DFT results

V4AlC2As (P-6m2, no. 187); r2SCAN; elastic constant (C11): 347 GPa; elastic constant (C12): 95.4 GPa; elastic constant (C13): 130 GPa; elastic constant (C33): 340 GPa; elastic constant (C44): 169 GPa
CrPd6Au5 (P2/m, no. 10); r2SCAN; elastic constant (C46): 25.2 GPa
Ca3Zn2Si4 (C2/m, no. 12); r2SCAN; elastic constant (C44): 56.8 GPa; elastic constant (C55): 55.6 GPa; elastic constant (C66): 51.0 GPa; elastic constant (C15): -16.7 GPa; elastic constant (C25): -12.1 GPa; elastic constant (C35): -25.0 GPa
TaNb2C2 (Immm, no. 71); r2SCAN; elastic constant (C44): 95.2 GPa; elastic constant (C55): 158 GPa; elastic constant (C66): 128 GPa
CaCoO3 (P-1, no. 2); r2SCAN+U; elastic constant (C45): 4.5 GPa; elastic constant (C46): 6.3 GPa; elastic constant (C56): 1.3 GPa
Hf2PtP (P21/m, no. 11); r2SCAN; elastic constant (C46): 15.2 GPa
Ba2InSbP (P21/m, no. 11); r2SCAN+rVV10; elastic constant (C11): 47.5 GPa; elastic constant (C12): 18.9 GPa; elastic constant (C13): 20.5 GPa; elastic constant (C22): 60.5 GPa; elastic constant (C23): 21.7 GPa; elastic constant (C33): 43.1 GPa
Sr3Ca3TiS8 (R-3m, no. 166); r2SCAN+rVV10; elastic constant (C11): 96.6 GPa; elastic constant (C12): 28.9 GPa; elastic constant (C13): 35.5 GPa; elastic constant (C33): 99.3 GPa; elastic constant (C44): 42.4 GPa; elastic constant (C14): -9.8 GPa
MgHPO3·6H2O (R3, no. 146); r2SCAN+rVV10; elastic constant (C11): 75.3 GPa; elastic constant (C12): 42.5 GPa; elastic constant (C13): 27.2 GPa; elastic constant (C33): 40.3 GPa; elastic constant (C44): 10.8 GPa; elastic constant (C14): -1.3 GPa
ScNiBC (P4/nmm, no. 129); r2SCAN; elastic constant (C11): 322 GPa; elastic constant (C12): 118 GPa; elastic constant (C13): 115 GPa; elastic constant (C33): 342 GPa; elastic constant (C44): 90.2 GPa; elastic constant (C66): 153 GPa
BaPt2Zn3 (Cmcm, no. 63); r2SCAN; elastic constant (C11): 112 GPa; elastic constant (C12): 71.4 GPa; elastic constant (C13): 46.7 GPa; elastic constant (C22): 136 GPa; elastic constant (C23): 78.4 GPa; elastic constant (C33): 197 GPa
Fe5Sn (C2/m, no. 12); r2SCAN; elastic constant (C46): 20.1 GPa
Hf6Sn2Ge (P-62m, no. 189); r2SCAN; elastic constant (C11): 230 GPa; elastic constant (C12): 83.1 GPa; elastic constant (C13): 91.4 GPa; elastic constant (C33): 177 GPa; elastic constant (C44): 82.9 GPa
BaAu2Zn2 (P4/nmm); r2SCAN; elastic constant (C11): 99.0 GPa; elastic constant (C12): 39.2 GPa; elastic constant (C13): 57.0 GPa; elastic constant (C33): 82.3 GPa; elastic constant (C44): 21.9 GPa; elastic constant (C66): 5.5 GPa
La2AgIn3 (Cm, no. 8); r2SCAN; elastic constant (C44): 37.9 GPa; elastic constant (C55): 24.7 GPa; elastic constant (C66): 40.3 GPa; elastic constant (C15): -0.4 GPa; elastic constant (C25): 7.8 GPa; elastic constant (C35): 3.0 GPa
Zr6FePt2 (Amm2, no. 38); r2SCAN; elastic constant (C11): 177 GPa; elastic constant (C12): 103 GPa; elastic constant (C13): 118 GPa; elastic constant (C22): 180 GPa; elastic constant (C23): 109 GPa; elastic constant (C33): 196 GPa
LaY2Ag2Al7 (R-3m, no. 166); r2SCAN; elastic constant (C11): 169 GPa; elastic constant (C12): 44.5 GPa; elastic constant (C13): 50.9 GPa; elastic constant (C33): 171 GPa; elastic constant (C44): 64.5 GPa; elastic constant (C14): -3.1 GPa
NiZn2 (Cmcm); r2SCAN; elastic constant (C44): 64.9 GPa; elastic constant (C55): 105 GPa; elastic constant (C66): 97.5 GPa
Y8Ge3Te4Se (R-3m, no. 166); r2SCAN+rVV10; elastic constant (C11): 128 GPa; elastic constant (C12): 33.8 GPa; elastic constant (C13): 46.6 GPa; elastic constant (C33): 113 GPa; elastic constant (C44): 57.8 GPa; elastic constant (C14): -18.7 GPa
Sc2Al (P63/mmc, no. 194); r2SCAN; elastic constant (C11): 146 GPa; elastic constant (C12): 60.5 GPa; elastic constant (C13): 25.3 GPa; elastic constant (C33): 150 GPa; elastic constant (C44): 52.3 GPa
Ta8Nb3W2 (P-1, no. 2); r2SCAN; elastic constant (C24): 0.8 GPa; elastic constant (C25): -2.1 GPa; elastic constant (C26): 1.9 GPa; elastic constant (C34): 4.5 GPa; elastic constant (C35): -2.2 GPa; elastic constant (C36): 4.0 GPa
Ba2AlGe2 (Ibam, no. 72); r2SCAN; elastic constant (C11): 56.3 GPa; elastic constant (C12): 22.7 GPa; elastic constant (C13): 19.8 GPa; elastic constant (C22): 58.7 GPa; elastic constant (C23): 16.9 GPa; elastic constant (C33): 75.6 GPa
palladium diantimonide (Pa-3, no. 205); r2SCAN; elastic constant (C11): 176 GPa; elastic constant (C12): 55.8 GPa; elastic constant (C44): 26.6 GPa
ZrPdPt (Cmcm, no. 63); r2SCAN; elastic constant (C44): 23.1 GPa; elastic constant (C55): 73.7 GPa; elastic constant (C66): 65.3 GPa